Relaxed structures from a DFT study of these cases:
- C on O's site with added H near the interface of amorphous HfO2 on amorphous InGaZn4O7
- C on O's site near the interface of amorphous HfO2 on amorphous InGaZn4O7

They can include metastable forms and reference structures, such as a clean host or a free molecule. Learned potentials proposed many of the starting structures, and made any amorphous part.

A periodic cell (CGa11HHf40In11O156Zn44, charge +5), relaxed in r2SCAN:
264
Lattice="11 0 0 0 11 0 0 0 26.5684" pbc="T T T"
O 4.389 8.606 0.195
O 2.951 6.447 0.63
O 10.982 7.124 0.582
In 1.592 2.482 0.848
O 9.755 9.476 0.94
Zn 0.211 10.765 1.045
Zn 7.351 7.07 1.107
O 6.759 8.916 1.106
O 6.194 5.519 1.324
Zn 5.923 1.816 1.448
Zn 2.759 8.269 1.438
O 1.335 4.438 1.462
In 8.002 10.5 1.532
O 5.222 10.98 1.53
O 1.844 9.889 1.656
Zn 4.418 5.951 1.926
O 10.937 1.558 1.97
Zn 3.359 0.007 2.084
O 7.826 1.453 2.165
Zn 10.319 8.002 2.248
Zn 5.304 9.107 2.378
O 2.666 1.761 2.499
Ga 9.351 2.297 2.647
O 8.979 4.065 2.561
O 5.525 3.19 2.719
Zn 7.009 4.359 2.659
O 8.544 7.167 2.763
O 4.171 7.681 2.901
Zn 1.524 5.106 3.217
O 3.506 5.268 3.558
O 0.201 6.513 3.639
Zn 0.93 1.74 3.714
In 3.769 3.108 3.741
O 7.512 10.16 3.757
In 9.255 5.561 3.995
O 10.557 9.293 4.048
O 4.223 10.384 3.957
Zn 7.989 8.365 4.175
O 9.909 1.652 4.407
O 1.722 3.381 4.403
Zn 5.933 0.196 4.451
O 7.29 4.886 4.606
Ga 3.724 6.828 4.623
Zn 9.291 10.77 4.585
H 0.716 10.444 4.748
O 2.3 8.163 4.826
Ga 0.439 7.892 4.877
O 5.08 1.988 5.046
O 1.445 0.042 5.117
Ga 3.035 9.811 5.154
Zn 6.401 3.362 5.331
O 5.193 7.374 5.649
O 10.211 4.7 5.72
O 8.445 7.344 5.734
Zn 1.192 4.428 5.929
Zn 9.601 2.832 5.984
Zn 6.632 6.115 6.029
O 2.592 5.784 6.156
O 8.881 10.488 6.44
O 6.01 10.86 6.486
O 7.796 2.436 6.728
O 5.371 4.49 6.741
O 0.29 7.546 6.667
Zn 4.766 1.418 6.832
Zn 5.446 8.929 6.808
Ga 1.145 0.918 6.854
O 3.469 9.365 6.933
O 0.393 2.562 6.958
Ga 7.607 0.593 7.136
In 9.739 6.16 7.214
Zn 2.179 7.488 7.186
Zn 8.538 8.762 7.196
O 2.924 1.056 7.432
Zn 3.783 5.151 7.586
O 7.717 5.584 7.725
O 6.765 8.557 8.212
C 0.498 10.492 8.15
In 6.692 3.841 8.274
O 5.335 2.174 8.525
Ga 3.174 10.492 8.464
O 1.394 9.649 8.576
O 10.519 4.887 8.719
O 3.272 6.847 8.732
O 9.277 7.669 8.726
O 10.371 10.442 8.684
Zn 0.636 3.329 8.779
O 7.75 0.46 8.984
O 2.472 4.114 8.964
Zn 3.519 2.524 9.267
In 7.174 6.744 9.412
O 4.505 9.941 9.594
Zn 9.068 1.607 9.738
O 5.721 5.14 9.806
Zn 4.369 7.992 9.83
In 6.93 9.77 10.014
O 2.643 0.714 10.055
O 10.919 1.86 10.057
O 7.83 3.11 10.065
In 10.486 8.708 10.071
Zn 6.316 1.846 10.213
Ga 10.226 5.683 10.313
In 2.431 5.815 10.397
O 0.575 6.931 10.614
O 6.081 7.986 10.833
Ga 1.022 0.579 10.884
O 8.511 6.111 10.934
O 4.377 2.533 11.047
O 8.732 9.147 11.232
O 6.391 0.328 11.328
In 4.246 0.219 11.41
Zn 5.147 4.301 11.37
O 0.747 9.827 11.371
Zn 8.327 4.219 11.585
O 10.46 4.406 11.643
O 3.525 7.454 11.597
Zn 10.543 2.574 12.067
O 2.316 4.646 12.117
Zn 1.934 8.44 12.226
Zn 2.797 2.679 12.39
Zn 8.289 7.512 12.431
O 1.115 1.479 12.551
O 9.029 1.494 12.566
Zn 9 10.536 12.565
Ga 5.088 7.978 12.66
O 4.868 9.805 12.856
Zn 0.454 5.404 13.044
Zn 6.384 0.103 13.312
O 3.9 1.159 13.285
O 4.971 4.29 13.278
O 6.625 7.134 13.373
O 8.152 4.141 13.472
O 1.32 7.081 13.534
O 9.51 6.634 13.761
Zn 0.924 10.844 13.79
Zn 3.215 5.033 13.859
Zn 6.517 5.195 13.881
O 2.318 9.477 13.951
O 7.599 9.816 13.95
O 10.255 9.904 13.971
O 6.564 1.885 14.079
Ga 8.351 2.387 14.181
Zn 10.683 8.031 14.327
O 2.69 3.114 14.391
O 10.856 4.155 14.513
Zn 3.856 10.532 14.528
O 4.522 7.821 14.561
Hf 4.746 2.427 14.744
Hf 0.963 2.603 15.237
Hf 9.228 5.236 15.249
Hf 2.523 7.759 15.187
O 9.7 1.662 15.358
O 1.354 0.634 15.517
Hf 6.454 7.765 15.548
Hf 8.851 10.241 15.528
O 2.795 5.788 15.558
O 7.22 5.853 15.604
O 4.655 0.774 15.952
O 8.136 3.633 16.046
O 4.878 3.901 16.108
O 0.662 8.003 16.053
O 8.43 8.35 16.078
O 7.553 0.539 16.401
O 2.98 9.018 16.788
O 1.673 3.332 16.882
O 5.838 9.221 16.851
O 10.318 9.977 16.863
O 9.759 6.006 16.98
O 5.376 6.684 16.995
Hf 1.355 10.305 17.125
Hf 8.712 2.077 17.309
Hf 3.217 4.78 17.287
Hf 6.528 4.755 17.372
Hf 5.8 0.156 17.567
Hf 10.255 7.903 17.565
O 10.142 3.534 18.091
Hf 4.41 8.037 18.114
O 1.886 0.811 18.22
O 7.212 3.013 18.306
O 10.156 1.047 18.372
O 2.945 6.482 18.364
O 4.824 4.449 18.531
Hf 0.786 2.389 18.669
O 7.623 5.888 18.685
O 0.722 9.093 18.697
O 7.47 0.444 18.859
O 8.851 8.648 18.916
O 4.623 10.011 18.853
O 0.082 6.589 19.127
O 5.086 1.603 19.167
O 2.24 3.982 19.194
Hf 9.465 5.132 19.214
Hf 9.213 10.631 19.619
O 5.531 7.54 19.773
Hf 4.157 3.366 20.115
Hf 1.66 5.724 20.225
Hf 7.116 2.074 20.295
Hf 7.594 7.723 20.251
O 8.551 3.68 20.427
Hf 4.331 0.094 20.514
O 0.512 2.114 20.614
Hf 1.132 8.988 20.62
O 2.373 10.516 20.681
O 10.82 4.719 20.824
O 2.586 7.568 20.838
O 8.855 1.172 20.851
O 8.857 6.428 20.965
O 10.725 10.401 21.036
O 3.312 1.823 21.13
O 5.852 3.488 21.132
O 8.166 9.572 21.186
O 3.46 4.992 21.274
O 6.108 0.598 21.412
Hf 9.845 2.777 21.674
Hf 4.644 7.385 21.676
O 4.689 9.487 21.782
Hf 1.577 0.953 21.942
O 10.92 7.923 22.05
O 6.658 7.99 22.155
O 1.32 5.837 22.393
Hf 10.085 5.944 22.541
O 5.7 5.899 22.636
O 7.823 2.571 22.713
Hf 6.537 10.049 22.651
O 1.627 3.052 22.936
Hf 9.906 9.869 22.922
Hf 6.476 4.098 23.024
O 1.421 9.685 22.954
O 10.801 1.133 23.053
Hf 2.818 4.534 23.194
O 10.223 3.958 23.294
O 3.586 7.398 23.393
O 8.201 5.486 23.497
Hf 1.536 7.636 23.46
O 8.246 10.881 23.507
O 2.591 0.841 23.716
O 4.561 3.48 23.656
O 8.851 8.241 23.754
Hf 7.067 7.118 24.096
O 5.673 0.626 24.261
O 10.94 6.732 24.515
O 6.01 8.916 24.498
Hf 7.711 1.472 24.645
Hf 0.37 2.508 24.595
O 2.42 5.719 24.818
O 10.72 9.728 24.815
Hf 4.06 1.868 24.889
Hf 1.821 10.429 24.944
O 7.106 3.542 25.007
Zn 9.026 4.171 24.991
O 9.457 2.084 25.228
O 5.588 6.119 25.262
O 2.132 8.444 25.272
O 2.318 2.96 25.492
Hf 3.908 7.179 25.469
Hf 9.856 8.097 25.682
O 10.872 4.153 25.796
O 3.613 0.039 25.874
O 8.161 7.065 25.916
O 0.851 0.881 26.038
Hf 5.51 10.19 26.058
O 7.28 0.267 26.255
Zn 5.862 4.394 26.282
Hf 1.073 5.63 26.412
O 5.011 2.624 26.475

A periodic cell (CGa11HHf40In11O156Zn44, charge +5), relaxed in r2SCAN:
264
Lattice="11 0 0 0 11 0 0 0 26.5684" pbc="T T T"
O 4.359 8.57 0.15
O 10.972 7.062 0.539
O 2.947 6.419 0.643
In 1.582 2.416 0.863
O 6.752 8.886 0.949
O 9.748 9.419 0.927
Zn 7.335 7.042 1.065
Zn 0.21 10.702 1.056
O 6.197 5.485 1.315
Zn 5.939 1.731 1.427
O 1.333 4.379 1.468
Zn 2.833 8.282 1.455
In 7.99 10.43 1.541
O 5.199 10.916 1.546
O 1.826 9.847 1.714
Zn 4.441 5.971 1.918
O 10.965 1.467 2.051
Zn 10.286 7.875 2.177
Zn 3.361 10.948 2.153
O 7.842 1.328 2.301
O 2.71 1.753 2.486
Zn 5.513 9.098 2.539
O 8.982 3.962 2.599
Zn 7.024 4.314 2.635
Ga 9.37 2.196 2.725
O 5.555 3.132 2.677
O 8.528 7.085 2.72
O 4.232 7.719 2.895
Zn 1.553 5.058 3.216
O 3.53 5.291 3.549
O 0.21 6.444 3.622
O 7.086 9.873 3.615
In 3.809 3.118 3.711
Zn 1.066 1.667 3.757
In 9.249 5.511 3.97
O 10.267 9.036 4.036
O 4.085 10.474 4.027
Zn 8.175 8.416 4.142
Zn 5.862 0.192 4.417
O 1.778 3.371 4.423
O 9.961 1.66 4.501
O 7.276 4.892 4.591
Ga 3.713 6.886 4.583
Zn 10.13 10.779 4.715
O 2.257 8.204 4.798
Ga 0.432 7.821 4.855
O 5.118 2.008 5.041
O 1.342 0.166 5.199
Ga 2.817 9.935 5.15
Zn 6.431 3.373 5.336
O 10.208 4.723 5.732
O 5.122 7.346 5.709
O 8.399 7.32 5.735
Zn 1.199 4.422 5.932
Zn 9.637 2.865 6.032
Zn 6.612 6.124 6.006
O 2.551 5.822 6.132
O 8.917 10.491 6.45
O 6.034 10.859 6.47
O 7.825 2.462 6.737
O 0.275 7.587 6.668
Zn 4.796 1.473 6.821
O 5.369 4.479 6.752
Zn 5.346 8.955 6.755
Ga 1.275 1.025 6.858
O 3.396 9.457 6.922
O 0.429 2.624 7.006
Zn 2.189 7.541 7.145
Ga 7.525 0.675 7.156
In 9.735 6.178 7.224
Zn 8.311 8.645 7.161
H 9.556 10.578 7.206
Zn 3.773 5.193 7.522
O 3.013 1.179 7.551
O 7.705 5.603 7.748
C 0.619 10.541 8.13
O 6.651 8.554 8.21
In 6.678 3.873 8.308
O 5.446 2.14 8.536
O 10.419 10.413 8.504
Ga 3.228 10.55 8.495
O 10.523 4.92 8.741
O 3.298 6.901 8.685
O 9.211 7.71 8.711
O 1.456 9.73 8.667
Zn 0.658 3.367 8.821
O 7.898 0.366 8.929
O 2.502 4.139 8.938
Zn 3.573 2.547 9.241
In 7.166 6.743 9.454
O 4.561 9.984 9.602
Zn 9.049 1.604 9.8
Zn 4.396 8.027 9.806
O 5.756 5.135 9.89
In 10.459 8.749 10.018
In 6.921 9.803 9.999
O 2.661 0.72 10.12
O 10.918 1.863 10.059
O 7.864 3.125 10.075
Ga 10.258 5.705 10.341
In 2.421 5.886 10.325
Zn 6.288 1.993 10.369
O 0.583 6.998 10.568
O 6.098 8.014 10.847
Ga 1.025 0.605 10.909
O 4.439 2.504 11.023
O 8.552 6.127 10.97
O 8.736 9.175 11.211
O 6.439 0.361 11.318
In 4.281 0.233 11.43
Zn 4.888 4.402 11.417
O 0.682 9.859 11.361
Zn 8.267 4.257 11.575
O 3.52 7.554 11.563
O 10.67 4.464 11.656
O 2.811 4.657 11.934
Zn 10.534 2.632 12.059
Zn 1.904 8.477 12.198
Zn 2.804 2.665 12.38
Zn 8.283 7.585 12.45
O 9.041 1.534 12.54
Zn 9.046 10.573 12.534
O 1.105 1.52 12.568
Ga 5.082 8.008 12.658
O 4.903 9.84 12.891
Zn 0.232 5.547 13.162
Zn 6.423 0.121 13.313
O 3.89 1.187 13.293
O 5.022 4.251 13.374
O 6.629 7.155 13.378
O 8.195 4.165 13.453
O 1.332 7.084 13.498
Zn 3.224 5.063 13.84
O 9.52 6.646 13.781
Zn 0.937 10.876 13.811
Zn 6.551 5.216 13.854
O 2.314 9.488 13.942
O 7.66 9.83 13.889
O 10.277 9.928 13.956
O 6.58 1.893 14.082
Ga 8.363 2.411 14.189
Zn 10.678 8.077 14.346
O 2.659 3.164 14.351
O 4.511 7.809 14.544
Zn 3.849 10.558 14.542
O 10.819 4.19 14.57
Hf 4.758 2.47 14.725
Hf 0.954 2.627 15.225
Hf 2.509 7.762 15.18
Hf 9.19 5.248 15.32
O 9.705 1.655 15.351
O 1.377 0.665 15.528
O 2.797 5.793 15.545
Hf 8.847 10.235 15.512
O 7.191 5.841 15.621
Hf 6.42 7.754 15.562
O 4.662 0.787 15.943
O 8.136 3.611 16.025
O 0.644 7.885 16.042
O 8.406 8.345 16.046
O 4.841 3.881 16.156
O 7.551 0.523 16.388
O 2.951 9.037 16.77
O 5.815 9.223 16.842
O 10.358 9.941 16.794
O 1.654 3.348 16.874
O 5.341 6.686 16.997
O 9.706 6 17.054
Hf 1.363 10.349 17.145
Hf 8.703 2.058 17.314
Hf 3.197 4.787 17.284
Hf 6.488 4.751 17.401
Hf 5.785 0.164 17.557
Hf 10.272 7.906 17.582
O 10.112 3.519 18.102
Hf 4.381 8.041 18.119
O 1.906 0.846 18.237
O 10.168 1.01 18.34
O 7.2 3.017 18.298
O 2.922 6.497 18.353
O 4.799 4.475 18.557
Hf 0.77 2.404 18.672
O 7.578 5.887 18.707
O 0.716 9.109 18.689
O 7.473 0.467 18.839
O 4.602 10.02 18.84
O 8.834 8.659 18.896
O 0.077 6.607 19.141
O 5.077 1.604 19.164
O 2.219 3.984 19.19
Hf 9.436 5.14 19.226
Hf 9.2 10.632 19.628
O 5.508 7.551 19.765
Hf 4.137 3.358 20.117
Hf 1.643 5.719 20.234
Hf 7.576 7.729 20.244
Hf 7.099 2.074 20.299
O 8.53 3.682 20.431
Hf 4.316 0.091 20.512
O 0.492 2.11 20.611
Hf 1.119 8.979 20.62
O 2.359 10.509 20.67
O 8.843 1.173 20.844
O 10.801 4.714 20.817
O 2.575 7.563 20.834
O 8.847 6.438 20.949
O 10.718 10.4 21.033
O 3.296 1.813 21.132
O 5.831 3.482 21.131
O 8.162 9.571 21.184
O 3.442 4.979 21.27
O 6.098 0.588 21.401
Hf 9.827 2.776 21.68
Hf 4.63 7.382 21.675
O 4.668 9.485 21.785
Hf 1.555 0.938 21.938
O 10.905 7.915 22.035
O 6.642 7.988 22.14
O 1.308 5.822 22.384
Hf 10.065 5.939 22.542
O 5.685 5.892 22.625
O 7.801 2.56 22.705
Hf 6.513 10.047 22.666
O 1.606 3.035 22.937
O 1.418 9.669 22.938
Hf 9.883 9.861 22.916
O 10.779 1.121 23.046
Hf 6.461 4.088 23.024
Hf 2.804 4.511 23.188
O 10.208 3.95 23.297
O 3.566 7.367 23.386
Hf 1.518 7.624 23.447
O 8.18 5.47 23.463
O 8.23 10.867 23.522
O 2.56 0.829 23.716
O 4.544 3.46 23.658
O 8.835 8.22 23.737
Hf 7.047 7.099 24.085
O 5.667 0.599 24.246
O 10.92 6.706 24.476
O 6.016 8.902 24.486
Hf 0.357 2.481 24.602
Hf 7.688 1.462 24.662
O 2.404 5.675 24.819
O 10.706 9.698 24.797
Hf 4.05 1.833 24.891
Hf 1.812 10.402 24.94
O 7.104 3.535 25.004
Zn 9.016 4.165 24.989
O 9.444 2.061 25.222
O 5.574 6.092 25.251
O 2.103 8.413 25.259
O 2.301 2.92 25.509
Hf 3.882 7.136 25.461
Hf 9.845 8.056 25.652
O 10.856 4.124 25.795
O 3.599 0.004 25.861
O 8.172 6.983 25.88
O 0.827 0.839 26.051
Hf 5.503 10.141 26.087
O 7.238 0.325 26.31
Zn 5.844 4.362 26.281
Hf 1.085 5.569 26.425
O 5.018 2.583 26.461

A periodic cell (CGa11HHf40In11O156Zn44, charge +5), relaxed in r2SCAN:
264
Lattice="11 0 0 0 11 0 0 0 26.5684" pbc="T T T"
O 4.376 8.563 0.152
O 10.98 7.061 0.535
O 2.972 6.404 0.644
In 1.583 2.397 0.897
O 6.768 8.885 0.927
O 9.749 9.421 0.897
Zn 7.347 7.035 1.067
Zn 0.216 10.695 1.063
O 6.203 5.474 1.31
Zn 5.929 1.726 1.46
O 1.345 4.37 1.489
Zn 2.853 8.273 1.461
In 7.996 10.431 1.546
O 5.194 10.909 1.548
O 1.845 9.841 1.68
Zn 4.448 5.94 1.939
O 10.963 1.458 2.043
Zn 10.292 7.885 2.179
Zn 3.362 10.934 2.195
O 7.842 1.334 2.289
O 2.695 1.731 2.53
Zn 5.53 9.075 2.523
O 8.978 3.959 2.599
Zn 7.019 4.292 2.634
Ga 9.375 2.192 2.733
O 5.528 3.131 2.699
O 8.527 7.102 2.713
O 4.246 7.706 2.892
Zn 1.543 5.046 3.242
O 3.522 5.287 3.572
O 0.204 6.433 3.622
O 7.066 9.864 3.593
Zn 1.033 1.643 3.801
In 3.789 3.103 3.753
In 9.23 5.522 3.966
O 10.293 9.044 3.997
O 4.062 10.457 4.062
Zn 8.207 8.452 4.158
Zn 5.845 0.153 4.448
O 1.762 3.363 4.445
O 9.987 1.658 4.492
O 7.262 4.871 4.585
Ga 3.709 6.893 4.586
Ga 0.426 7.825 4.84
O 2.255 8.198 4.788
Zn 10.064 10.749 4.85
O 5.086 1.985 5.078
Ga 2.792 9.927 5.19
O 1.335 0.158 5.271
Zn 6.406 3.352 5.326
O 10.204 4.705 5.715
O 5.104 7.342 5.731
O 8.41 7.295 5.712
Zn 1.188 4.428 5.942
Zn 9.626 2.853 6.014
Zn 6.619 6.135 5.979
O 2.54 5.819 6.163
O 8.879 10.424 6.345
O 6.005 10.845 6.494
O 7.82 2.423 6.723
O 5.362 4.481 6.741
O 0.265 7.577 6.652
Zn 5.348 8.954 6.77
Ga 1.218 1.002 6.927
Zn 4.779 1.394 6.857
Ga 7.638 0.57 7.037
O 0.401 2.619 7.047
O 3.353 9.417 6.967
Zn 8.423 8.726 7.118
In 9.722 6.169 7.184
Zn 2.165 7.533 7.164
Zn 3.795 5.226 7.53
O 2.972 1.147 7.645
O 7.706 5.587 7.714
O 6.69 8.534 8.186
C 0.496 10.584 8.233
In 6.703 3.852 8.255
O 5.381 2.186 8.547
Ga 3.144 10.475 8.543
O 10.514 4.945 8.731
O 3.278 6.894 8.733
O 9.203 7.686 8.665
O 1.301 9.653 8.659
O 10.346 10.576 8.737
Zn 0.66 3.416 8.824
O 7.769 0.451 8.914
O 2.489 4.169 8.974
Zn 3.544 2.568 9.188
In 7.154 6.733 9.399
Zn 9.155 1.611 9.566
O 4.569 9.977 9.591
O 5.752 5.099 9.841
Zn 4.399 8.02 9.815
In 10.444 8.697 9.939
O 7.914 3.1 10.005
In 6.912 9.764 9.958
Zn 6.478 1.745 10.083
O 10.939 1.924 10.122
O 2.573 0.488 10.193
Ga 10.216 5.716 10.331
In 2.427 5.854 10.381
O 0.559 6.992 10.596
O 6.1 7.993 10.847
O 8.499 6.139 10.932
Ga 0.986 0.655 10.992
O 4.197 2.51 11.031
O 8.744 9.183 11.168
O 6.437 0.34 11.324
Zn 5.121 4.202 11.347
In 4.28 0.289 11.42
O 0.613 9.823 11.476
Zn 8.303 4.22 11.551
O 3.55 7.494 11.591
O 10.465 4.448 11.653
Zn 10.479 2.628 12.108
O 2.293 4.703 12.119
Zn 2.033 8.428 12.318
H 0.008 9.792 12.292
Zn 2.742 2.71 12.416
Zn 8.261 7.547 12.418
Zn 8.838 10.658 12.435
O 8.981 1.565 12.607
O 1.047 1.5 12.659
Ga 5.097 8.013 12.67
O 4.863 9.839 12.86
Zn 0.454 5.432 13.05
Zn 6.339 0.151 13.346
O 3.871 1.166 13.324
O 4.956 4.262 13.264
O 8.132 4.178 13.443
O 6.602 7.153 13.404
O 1.332 7.099 13.544
O 10.308 9.879 13.73
Zn 3.226 5.074 13.83
O 9.476 6.653 13.751
O 7.641 9.87 13.827
Zn 6.494 5.195 13.85
O 2.268 9.503 14.018
Zn 0.913 10.921 14.033
O 6.54 1.915 14.096
Ga 8.329 2.437 14.244
Zn 10.675 8.02 14.33
O 2.665 3.156 14.396
O 10.822 4.199 14.521
O 4.483 7.893 14.588
Zn 3.865 10.512 14.554
Hf 4.721 2.436 14.76
Hf 9.186 5.264 15.247
O 9.746 1.6 15.343
Hf 0.94 2.676 15.256
Hf 2.455 7.769 15.28
Hf 8.865 10.237 15.414
O 2.861 5.812 15.536
O 7.168 5.806 15.619
Hf 6.387 7.731 15.577
O 1.408 0.737 15.661
O 4.682 0.767 15.966
O 8.204 3.544 15.969
O 0.579 7.638 16.04
O 8.373 8.368 15.993
O 4.873 3.899 16.127
O 7.582 0.478 16.338
O 10.451 9.842 16.573
O 5.783 9.213 16.846
O 1.636 3.439 16.885
O 2.805 9.068 16.89
O 5.324 6.681 17.017
O 9.613 5.96 17.056
Hf 8.769 2.007 17.312
Hf 3.231 4.81 17.273
Hf 1.302 10.481 17.306
Hf 6.511 4.751 17.41
Hf 10.216 7.886 17.535
Hf 5.84 0.159 17.562
O 10.101 3.46 18.141
Hf 4.382 8.065 18.142
O 10.348 0.902 18.22
O 2.043 0.962 18.317
O 7.264 3.031 18.27
O 2.921 6.504 18.331
O 4.824 4.46 18.543
Hf 0.827 2.463 18.701
O 7.555 5.9 18.738
O 7.597 0.504 18.771
O 8.747 8.689 18.815
O 0.454 9.257 18.787
O 4.649 10.034 18.85
O 0.084 6.625 19.086
O 5.149 1.604 19.158
O 2.255 4.008 19.196
Hf 9.43 5.147 19.218
Hf 9.312 10.59 19.622
O 5.508 7.568 19.763
Hf 4.166 3.372 20.124
Hf 1.663 5.754 20.202
Hf 7.588 7.748 20.229
Hf 7.145 2.078 20.271
Hf 4.346 0.109 20.511
O 8.535 3.72 20.452
O 0.525 2.142 20.624
O 2.38 10.528 20.64
O 2.612 7.6 20.75
Hf 1.138 9.002 20.663
O 8.918 1.203 20.754
O 10.826 4.735 20.786
O 8.888 6.474 20.919
O 3.333 1.825 21.138
O 5.863 3.481 21.119
O 10.779 10.469 21.098
O 3.475 5.015 21.242
O 8.27 9.567 21.177
O 6.162 0.571 21.36
Hf 9.844 2.792 21.684
Hf 4.646 7.411 21.677
O 4.667 9.516 21.805
Hf 1.574 0.949 21.935
O 10.915 7.952 22.046
O 6.657 8.032 22.122
O 1.33 5.868 22.352
Hf 10.088 5.948 22.522
O 5.72 5.915 22.602
O 7.833 2.557 22.683
Hf 6.515 10.076 22.692
O 1.514 9.661 22.924
Hf 9.875 9.88 22.92
O 10.805 1.16 23.048
O 1.657 3.085 22.959
Hf 6.498 4.103 23.001
Hf 2.844 4.572 23.171
O 10.239 3.978 23.285
O 8.2 5.492 23.428
O 3.554 7.317 23.368
Hf 1.508 7.638 23.483
O 8.241 10.898 23.513
O 2.551 0.866 23.726
O 4.572 3.49 23.655
O 8.818 8.258 23.756
Hf 7.059 7.109 24.076
O 5.687 0.603 24.209
O 10.904 6.709 24.461
O 6.003 8.899 24.479
Hf 0.407 2.486 24.609
Hf 7.704 1.482 24.678
O 2.394 5.678 24.828
O 10.756 9.667 24.765
Hf 4.068 1.859 24.887
Hf 1.847 10.411 24.945
O 7.143 3.559 24.977
Zn 9.055 4.179 24.977
O 9.472 2.072 25.203
O 5.586 6.09 25.232
O 2.138 8.416 25.27
Hf 3.894 7.13 25.465
O 2.337 2.905 25.562
Hf 9.842 8.059 25.658
O 3.631 0.011 25.838
O 10.884 4.123 25.794
O 8.18 6.963 25.871
O 0.839 0.829 26.043
Hf 5.516 10.138 26.093
O 7.257 0.313 26.294
Zn 5.879 4.367 26.267
O 5.09 2.568 26.44
Hf 1.103 5.559 26.455
